Calculated properties

Compound	Space group	Case	Theory	Remark	Result
gas-phase conversion of Hf(OH)2I2 to Hf(OH)3I via protonolysis by H2O with release of HI	-	-	transition-state theory with Eckart tunneling on CCSD(T)//ωB97X-D3(BJ)	the same calculation in ωB97M-V missed its lab check on rates; its basis overbinds saddles with such heavy atoms, so the barrier is probably too low	common logarithm of the high-pressure limiting rate coefficient in cm³ molecule⁻¹ s⁻¹ at 100 °C -16.7; common logarithm of the high-pressure limiting rate coefficient in cm³ molecule⁻¹ s⁻¹ at 200 °C -15.9; common logarithm of the high-pressure limiting rate coefficient in cm³ molecule⁻¹ s⁻¹ at 300 °C -15.4; common logarithm of the high-pressure limiting rate coefficient in cm³ molecule⁻¹ s⁻¹ at 400 °C -15.0
(110) surface of germanium with every outermost atom terminated by a single hydrogen atom	-	etch step (*Ge)(*GeH)Ge(OH)2 + HF(g) → (*Ge)GeF(OH)2 + *GeH2 (HF breaking the Ge-Ge chain bond; once the site has reacted with 1 H2O), simulation cell of 1.36 nm²	RPBE//r²SCAN+rVV10	not checked against measurements	adsorption energy of the pre-reaction complex (negative if exothermic) -0.30 eV; product energy relative to the separated reactants 0.78 eV; reaction energy from separated reactants to product at the most favorable site found 0.52 eV
beta-Si3N4	-	pair made of an O substitutional on N and H in an interstitial position (O(N)–H(i)), 3-fold Si-coordinated N site, mean distance 1.74 Å, total magnetic moment 1 μB for q = -1 and 0 μB for q = -2, metastable configuration for q = -1	DD-r²SCAN	one charge is never the lowest (negative U); it has rearranged away from the named sites; the pair isn't bound at some charges	(-1/-2) CTL above the VBM 4.65 eV; (-1/-2) CTL below the CBM 2.31 eV
amorphous Ga-Zn oxide (Ga:Zn = 1:1)	-	Ga atom (with a share of the trapped electrons; neighbours O at 1.87, 1.90 and 1.93 Å; nearest metal Ga at 2.71 Å; 1.58 Å from the defect) at an O vacancy (charge 0; the missing O was bonded to 2 Ga and 1 Zn; nearest metals Ga at 1.2 Å, Ga at 1.6 Å, Zn at 2.1 Å, Zn at 2.8 Å and Ga at 3.2 Å)	HSE06 ΔSCF on r²SCAN geometries	not checked against measurements; a learned potential made the glass	Ga 2p XPS binding energy shift vs. the mean over Ga atoms in the defect-free film -0.22 eV
isolated Ru atom on a WS2 monolayer under 1.5% in-plane biaxial tensile strain	-	-	HSE06//r²SCAN+rVV10	the same calculation in r2SCAN+rVV10 missed its lab check on barriers	adatom migration barrier for hopping in the most favourable direction 0.935 eV
clean nickel (111) surface	-	ordered monolayer of the carboxylic acid C12H24O3 (R-COOH → RCOO* + ½ H2, R = 11-hydroxyundecyl), areal density 5.5 nm⁻², 2-molecule supercell	r²SCAN+rVV10 on rev-vdW-DF2 geometries	not checked against measurements	energy of reaction per attached molecule starting from the unfunctionalised substrate and the gas (negative if downhill) -2.13 eV; substrate work function before coating 5.02 eV
cubic Y2O3	Ia-3	Hf substitutional on Y (HfY), charge 0, spin 1/2, on the Y site with 6 O at a mean 2.28 Å, about C1 symmetry, nucleus: Hf with 6 O at 2.06 to 2.14 Å, part of the defect, 3.5 Å from the atom with the most spin	PBEsol on HSE06 geometries	-	spin-up minus spin-down electron count in the atom's Voronoi cell 0.006 electrons
c-In2O3	-	pair made of a N substitutional on O and a Ti substitutional on In (NO–TiIn), charge +1, spin 1/2, on the In site with 6 O at a mean 2.19 Å, about C1 symmetry, nucleus: In with 5 O at 2.14 to 2.22 Å and 1 N at 2.21 Å, 2.21 Å from the atom with the most spin	HSE06	this charge is never the stable one; the isotropic part lacks core polarization	Fermi contact hyperfine parameter a of ¹¹⁵In -152 MHz; b(¹¹⁵In) (A∥ = a + 2b) -1.47 MHz